First-principles data

| Compound | Symmetry | Method | Lowest q = 0 optical phonon frequency ν_opt (minus sign if imaginary) [cm-1] |
|---|---|---|---|
| LiMgP | P4/nmm, no. 129 | PET-OMat-S (machine-learned potential) | 160.3 |